Simulation summary

A surface Co atom (bonded to 9 Co, and to Al of the adsorbate; 0.1 Å above the adsorbate-free surface's top heavy atom; one of 2 alike) beside intact adsorbed AlEt3 on bare Co(0001) surface (coverage 1.19 per nm²) was studied in PBEsol ΔSCF on r2SCAN+rVV10 geometries (remark: its lab check passed, but had no case like this; partly dissociated, with a bond stretched by over 18%; its calibration, in a metal, may not carry over; at best metastable, as a reacted form is lower; about the mean of a spin-split line), where its E_B(Co 2p3/2) (E_F = 0, calibrated to one experimental line) equals 778.21 eV.

A surface Co atom (bonded to 7 Si, and to Ti of the adsorbate; 0.5 Å below the adsorbate-free surface's top heavy atom) beside intact adsorbed TiBr4 on adsorbate-free (111) surface of CoSi₂ with Si/Co/Si as its top three atomic layers (coverage 0.91 per nm²) was studied in r2SCAN ΔSCF on r2SCAN+rVV10 geometries (remark: its lab check passed, but had no case like this; partly dissociated, with a bond stretched by over 18%; its calibration, in a metal, may not carry over; at best metastable, as a reacted form is lower), where its E_B(Co 2p3/2) (E_F = 0, calibrated to one experimental line) equals 778.86 eV.